Formula & Space group & Method & Result \\
\hline
C$_{14}$H$_8$Br$_2$N$_2$O$_2$Re & No. 2 & r2SCAN+rVV10 shifted to the HSE06 gap & calculated optical absorption onset relative to E$_g$ 0.02 eV; lowest photon energy with direct absorption coefficient α$_{dir}$ ≥ 10 μm⁻¹ 2.53 eV; linear absorption coefficient (direct transitions, 589 nm) 0.00 per μm; ideal solar cell efficiency for a 0.5 μm thick absorber with direct absorption only 18.8 % \\
Pr$_2$Bi & No. 139 & r2SCAN+rVV10 & elastic shear modulus 31.5 GPa; Young's modulus (Y) 79.7 GPa; Poisson's ratio ν 0.27; density 8.34 g cm⁻³; modulus of hydrostatic compression 56.5 GPa; universal anisotropic index 0.39 \\
CsH$_3$P$_2$O$_6$ & No. 2 & r2SCAN & energy above the hull (EAH) 38 meV per atom; cohesive energy E$_c$ 4.44 eV per atom; density 2.84 g cm⁻³ \\
Cs$_2$Ce$_2$SeS$_3$ & No. 156 & r2SCAN+rVV10 & energy above the hull (EAH) 2 meV per atom; cohesive energy E$_c$ 4.87 eV per atom; density 4.65 g cm⁻³ \\
InCrAsO$_6$ & No. 102 & r2SCAN+U & indium electric field gradient (V$_{zz}$) 5.80 ×10²¹ V/m²; EFG asymmetry parameter η at the In site 0.62; magnitude of e²qQ/h at the In site 108 MHz; maximum indium nuclear quadrupole resonance (NQR) frequency 17.5 MHz; chromium electric field gradient (V$_{zz}$) -8.47 ×10²¹ V/m²; EFG asymmetry parameter η at the Cr site 0.27 \\
KMgAuSe$_2$ & No. 67 & r2SCAN+rVV10 & heat of formation -1.06 eV per atom \\
Na2BO2(OH) & Pnma & r2SCAN shifted to the HSE06 gap & refractive index for 589 nm light polarised parallel to the a-axis 1.54; b-axis refractive index at 589 nm 1.47; refractive index at 589 nm for light polarized along c 1.55 \\
Y$_2$SiO$_4$(CO$_3$) & No. 2 & r2SCAN & hole effective mass at 38° from the normal to the ac plane 2.9 mₑ; hole eff. mass (35° from a) 10 mₑ; hole eff. mass (18° from c) 32 mₑ \\